DFT results

We ran r2SCAN on Si incorporated on the Mg sublattice in sellaite (MgF2) and found that its Si–F nearest-neighbour bond length for charge +2 is 1.70 Å, its silicon displacement from the lattice site in the +2 charge state is 0.02 Å, its Si–F nearest-neighbour bond length for charge 0 is 2.08 Å and its silicon displacement from the lattice site in the 0 charge state is 0.04 Å.
We ran DD-RSH-CAM on Si in an interstitial position in fluorite CaF2 (remark: this charge state isn't settled) and found that its Si–F nearest-neighbour bond length for charge +4 is 1.63 Å, its Si–F nearest-neighbour bond length for charge +2 is 1.77 Å, its Si–F nearest-neighbour bond length for charge 0 is 2.05 Å, its Si–F nearest-neighbour bond length for charge -1 is 1.79 Å, its Si–F nearest-neighbour bond length for charge -2 is 1.91 Å and its Si–Ca nearest-neighbour bond length for charge -3 is 2.64 Å.
When Si on Al's site in alpha-AlF3 in R-3c is calculated with r2SCAN, the Si–F nearest-neighbour bond length for charge +1 is 1.70 Å, the silicon displacement from the lattice site in the +1 charge state is 0.00 Å, the Si–F nearest-neighbour bond length for charge -1 is 1.95 Å and the silicon displacement from the lattice site in the -1 charge state is 0.10 Å.